Simulation summary

Compound; Space group; Theory; Remark; Mixing energy relative to LaOCl and LuOCl in the P4/nmm structure [meV/atom]
Cl4 La3 Lu1 O4; I4mm; DFT-PBE; doubtful: the cell and its end members may not have kept one structure; 14.68